{"compound": "tetragonal Au1 Cu2 La2", "space_group": "P4/mbm", "system": "neutral vacancy on the Au sublattice, supercell of 30 atoms", "method": "DFT-r2SCAN", "DOS within ~0.4 eV of E_F [states/eV per atom]": 0.751}
{"compound": "In2AlP3", "space_group": "P21", "system": "neutral Al vacancy, 24-atom cell, from the pure elements", "method": "DFT (LDA)", "remark": "doubtful: it includes the strain energy of another functional's geometry", "defect formation enthalpy ΔH_f [eV]": 4.31}